compound  symmetry  system  method  remark  result
amorphous InGaZnO4 (cooled at 270 K/ps)  -  In atom (bonded to 5 O; to 6 O without the defect; 2.58 Å from the defect) at an O vacancy holding one H (charge +1; as H on metal; the missing O was bonded to 2 In and 1 Ga; nearest metals Ga at 1.9 Å, In at 2.3 Å, In at 2.6 Å, Zn at 2.8 Å and In at 3.1 Å)  LAK on r2SCAN geometries  such values missed their lab check, which had only other elements; a learned potential made the glass  ¹¹⁵In quadrupole coupling C_Q (eQV_zz/h) 273 MHz
amorphous SiO2 with 4.1 OH per nm²  -  reaction O-H* + Ru(cymene)(chd) → O-Ru(cymene)(chd·H)* (Ru(cymene)(chd) = (1,3-cyclohexadiene)(p-cymene)ruthenium) at a full inhibitor layer of bis(dimethylamino)dimethylsilane (bound by SiMe2(NMe2)2 + H* → SiC4H12N* + C2H7N; 2.1 per nm²), less one molecule per cell,, 1.45 nm² cell, gas at 10 Pa  transition-state theory on optB88-vdW//r2SCAN+rVV10  not checked against measurements; one patch of a glass that a learned potential made; the reference layer relaxed to a lower form; the slab has a lower form; with estimated vibrations  Ea(from adsorbed state, 250 °C) in the Arrhenius rate law 0.82 eV; log10 k_fwd (k_fwd in s⁻¹, adsorbed reactant) at 250 °C 4.0; log kb (base 10, backward reaction, s⁻¹) at 250 °C 11.3; log10(r_fwd / s⁻¹) per site at 250 °C, reverse reaction neglected 0.6
monoclinic HfO2  P21/c  Be on Hf's site, net spin 1 μB at charge -1 and 0 μB at charge -2  HISS  it has rearranged away from the named sites; one charge is never the lowest (negative U); such values missed their lab check  free-to-bound emission linewidth at 0 K (electron capture in charge state -1) 0.59 eV